Calculated properties

When K2SrCdBiSb (space group Pmc2_1) is calculated with HSE, the calculated Eg (direct) is 0.51 eV, the calculated band-gap energy (incl. SOC) is 0.16 eV and the calculated minimum direct band gap with spin-orbit coupling is 0.16 eV. We ran HSE on Cs2KLuI6 (space group Fm-3m) and found that its calculated Eg (direct) is 4.55 eV, its calculated band-gap energy (incl. SOC) is 4.30 eV and its calculated minimum direct band gap with spin-orbit coupling is 4.30 eV. When CsRbSnSe3 (space group C2/m) is calculated with HSE, the calculated Eg (direct) is 2.71 eV, the calculated band-gap energy (incl. SOC) is 2.63 eV and the calculated minimum direct band gap with spin-orbit coupling is 2.65 eV. When Pa2VO6 (space group Pnnm) is calculated with r²SCAN, the calculated Eg (direct) is 0.61 eV and the calculated band-gap energy (incl. SOC) is 0.51 eV. When CaTm2S4 (space group Pnma) is calculated with HSE (remark: 4f levels left out), the calculated Eg (direct) is 2.44 eV. We ran HSE on PbHfCl6 (space group P-31c) and found that its calculated Eg (direct) is 4.98 eV, its calculated band-gap energy (incl. SOC) is 4.54 eV and its calculated minimum direct band gap with spin-orbit coupling is 4.56 eV. When AlSiTe (space group R-3m) is calculated with HSE, the calculated Eg (direct) is 1.93 eV, the calculated band-gap energy (incl. SOC) is 1.44 eV and the calculated minimum direct band gap with spin-orbit coupling is 1.88 eV. When TlGdS2 (space group P63/mmc) is calculated with HSE, the calculated Eg (direct) is 2.27 eV and the calculated band-gap energy (incl. SOC) is 1.93 eV. When RuAsP (space group P2/m) is calculated with r²SCAN, the calculated Eg (direct) is 0.95 eV. When LiCeTeSe (space group R3m) is calculated with HSE, the calculated Eg (direct) is 2.29 eV. When strontium oxide (space group P6_3/mmc) is calculated with HSE, the calculated Eg (direct) is 4.84 eV and the calculated band-gap energy (incl. SOC) is 4.69 eV. Experiment gives SrO (NaCl type, Fm-3m) a smallest direct gap of 5.79 eV (single crystal, 2 K, direct gap at X point). Experiment gives SrO (phase not stated) a band gap of 5.7 eV (indirect, approximate). We ran r2SCAN+U on MnSn2O6 (space group P4_2/mnm) and found that its calculated Eg (direct) is 1.68 eV and its calculated band-gap energy (incl. SOC) is 1.32 eV.